Calculated properties

At the RPBE ΔSCF on r2SCAN+rVV10 geometries level, a surface Ru atom (bonded to 9 Ru, and to O of the adsorbate; 0.1 Å above the adsorbate-free surface's top heavy atom; one of 2 alike) beside the adsorbed product of the step MoO2Cl2 → MoO2Cl* + Cl* on bare Ru(0001) surface (adsorbate coverage of 0.99 per nm²) (remark: its lab check passed, but had no case like this; the product may have lower forms) shows a binding energy of the Ru 3d5/2 photoemission line (zero at the Fermi level, calibrated using one measured line) of 279.90 eV and a Ru 3d5/2 CLS relative to the substrate component of -0.09 eV.